Simulation summary

[r²SCAN with spin–orbit coupling] BaZnB2O5 in C2, free holes: peak thermoelectric power factor per relaxation time at 300 K = 17 ×10¹⁰ W/(m K² s), peak thermoelectric power factor per relaxation time at 600 K = 25 ×10¹⁰ W/(m K² s), peak thermoelectric power factor per relaxation time at 900 K = 24 ×10¹⁰ W/(m K² s)
[DFT (r2SCAN)] SrAl2Sb2O7 in R32: first-neighbor distance r(Al–O) = 1.72 Å, first-neighbor distance r(Sb–O) = 1.96 Å, first-neighbor distance r(Sr–O) = 2.60 Å
[DFT (r2SCAN)] Ba2GeS3F2 in Pnma, 600 K: lattice contribution to the thermal conductivity = 1.4 W m⁻¹ K⁻¹, κ_lat without phonon-isotope scattering = 1.4 W m⁻¹ K⁻¹, κ_lat (grain size 100 nm) = 1.1 W m⁻¹ K⁻¹, lattice heat diffusivity = 0.81 mm²/s, CV = 1.76 MJ/(m³ K), heat-capacity-weighted anharmonic phonon linewidth as a percentage of frequency = 4.5
[DFT (r2SCAN)] Mg2SnF6 in P-31m: constant-volume specific heat (Cv, 298 K) = 0.681 J/g·K
[r²SCAN with spin–orbit coupling] ordered Mg0.5Hg0.5Te in Pmn21, free holes (remark: The undoped crystal's own electrons and holes change the coefficient by 10 μV/K or more up to 10¹⁸ per cm³ at 900 K, and the second set's often at heavier doping and lower temperature too. Those values hang on the gap, and on giving electrons and holes the same relaxation time. r2SCAN usually makes a gap too narrow. HSE06 gives these bands a gap of 1.14 eV): thermoelectric power (TEP) at 900 K with doping of 1e+18 per cubic centimetre = 545 μV/K, thermoelectric power (TEP) at 900 K with doping of 1e+19 per cubic centimetre = 434 μV/K, thermoelectric power (TEP) at 900 K with doping of 1e+20 per cubic centimetre = 242 μV/K, thermoelectric power (TEP) at 900 K with doping of 1e+21 per cubic centimetre = 81 μV/K
[DFT (r2SCAN)] BaLu2O4 in Fd-3m (remark: without LO-TO splitting): highest Γ-point phonon frequency = 593 cm-1
[DFT (r2SCAN)] BeZnSn2As4 in I-4: average ħω_LO = 29 meV
[DFT (r2SCAN)] SrMgB2O5 in P21/c: first-neighbor distance r(B–O) = 1.35 Å, first-neighbor distance r(Mg–O) = 1.99 Å, first-neighbor distance r(Sr–O) = 2.54 Å
[HSE06 with spin–orbit coupling] Pd3Ga7 in Im-3m: undoped Seebeck coefficient at 300 K in the density-of-states scattering model = -8 μV/K, undoped Seebeck coefficient at 600 K in the density-of-states scattering model = -14 μV/K, undoped Seebeck coefficient at 900 K in the density-of-states scattering model = -18 μV/K
[r²SCAN with spin–orbit coupling] Mg3Nb2O8 in Cmce, free holes (remark: The holes are so heavy that they may hop rather than move in bands, which the calculation assumes): thermoelectric power (TEP) at 900 K with doping of 1e+18 per cubic centimetre = 819 μV/K, thermoelectric power (TEP) at 900 K with doping of 1e+19 per cubic centimetre = 620 μV/K, thermoelectric power (TEP) at 900 K with doping of 1e+20 per cubic centimetre = 422 μV/K, thermoelectric power (TEP) at 900 K with doping of 1e+21 per cubic centimetre = 222 μV/K
[DFT (r2SCAN)] Ba5(BO3)3Br in C2221: volume per atom = 17.5 Å3/atom
[DFT (r2SCAN)] Mn2VGa in Fm-3m: largest phonon frequency in the Brillouin zone = 261 cm-1, centroid of the phonon DOS = 186 cm-1, Debye temperature θD from the average phonon frequency = 357 K, largest phonon DOS gap = 0 cm-1, zero-point energy (ZPE) = 34.6 meV atom⁻¹, constant-volume specific heat (Cv, 298 K) = 0.403 J/g·K
[r²SCAN and HSE06] Ba2Ru3O8 in C2/m: ε(0) = 13.4
[r²SCAN+U] cobalt metasilicate in Pbca: O a-axis RMS displacement at 298 K = 0.077 Å, rms displacement of O along the b axis at 298 K = 0.078 Å, rms thermal displacement of O atoms parallel to c at 298 K = 0.085 Å
[DFT (r2SCAN)] strontium fluoride in P-62m: mean onsite force constant of the strontium atoms = 136 N/m, mean onsite force constant of the fluorine atoms = 75 N/m
[r²SCAN+rVV10] AuInSnSe3 in Cmcm: largest phonon frequency in the Brillouin zone = 231 cm-1, highest longitudinal-optic mode frequency at the Brillouin zone centre = 231 cm-1, centroid of the phonon DOS = 114 cm-1, Debye temperature θD from the average phonon frequency = 219 K, largest phonon DOS gap = 8 cm-1, zero-point energy (ZPE) = 21.3 meV atom⁻¹
[r²SCAN+U] Ba2CrO4 in P21/c, 300 K: frequency at which the normalised accumulated lattice thermal conductivity for 100 nm crystallites reaches 50% = 47 cm-1, frequency at which the normalised accumulated lattice thermal conductivity for 100 nm crystallites reaches 90% = 342 cm-1
[r²SCAN with spin–orbit coupling] BiScSe3 in R3m, free holes (remark: The undoped crystal's own electrons and holes change the coefficient by 10 μV/K or more up to 10¹⁸ per cm³ at 600 K and up to 10¹⁹ at 900 K, and the second set's often at heavier doping and lower temperature too. Those values hang on the gap, and on giving electrons and holes the same relaxation time. r2SCAN usually makes a gap too narrow. HSE06 gives these bands a gap of 0.65 eV): thermoelectric power (TEP) at 900 K with doping of 1e+18 per cubic centimetre = 156 μV/K, thermoelectric power (TEP) at 900 K with doping of 1e+19 per cubic centimetre = 351 μV/K, thermoelectric power (TEP) at 900 K with doping of 1e+20 per cubic centimetre = 205 μV/K, thermoelectric power (TEP) at 900 K with doping of 1e+21 per cubic centimetre = 70 μV/K
[r²SCAN+rVV10] ordered CdSe0.25S0.75 in R3m, 300 K: a-axis κph within one 100 nm crystallite = 3.8 W m⁻¹ K⁻¹, phonon thermal conductivity in the b direction inside one 100 nm grain = 3.8 W m⁻¹ K⁻¹, c-axis κph within one 100 nm crystallite = 2.5 W m⁻¹ K⁻¹
[r²SCAN+U and HSE06] lanthanum chromate(V) in I41/amd: ε(0) = 12.2
[HSE06 with spin–orbit coupling] molybdenum diphosphide in Cmc21: σa/τ (undoped, 300 K) = 61 ×10¹⁸ per Ω m s, σa/τ (undoped, 600 K) = 62 ×10¹⁸ per Ω m s, σa/τ (undoped, 900 K) = 64 ×10¹⁸ per Ω m s, σbb/τ at zero doping and T = 300 K = 44 ×10¹⁸ per Ω m s, σbb/τ at zero doping and T = 600 K = 46 ×10¹⁸ per Ω m s, σbb/τ at zero doping and T = 900 K = 48 ×10¹⁸ per Ω m s
[DFT (r2SCAN)] Sr6CaSn(BO3)6 in R-3: largest phonon frequency in the Brillouin zone = 1373 cm-1, highest longitudinal-optic mode frequency at the Brillouin zone centre = 1373 cm-1, centroid of the phonon DOS = 471 cm-1, Debye temperature θD from the average phonon frequency = 903 K, largest phonon DOS gap = 215 cm-1, zero-point energy (ZPE) = 87.5 meV atom⁻¹
[DFT (r2SCAN)] AgZnAsS3 in Cc: longitudinal piezoelectric e constant maximised over direction = 0.42 C/m², maximum longitudinal piezoelectric strain constant = 8.0 pC/N, largest shear component of the piezoelectric strain tensor = 12.6 pC/N, unsigned hydrostatic piezo coefficient dh = 7.4 pC/N, maximum longitudinal piezoelectric voltage coefficient = 88.1 mV m/N, maximum thickness-mode electromechanical coupling coefficient k_t² = 3.2 %
[r²SCAN+rVV10] La2GeI2 in R-3m, 300 K: a-axis κph within one 100 nm crystallite = 3.2 W m⁻¹ K⁻¹, phonon thermal conductivity in the b direction inside one 100 nm grain = 3.2 W m⁻¹ K⁻¹, c-axis κph within one 100 nm crystallite = 0.47 W m⁻¹ K⁻¹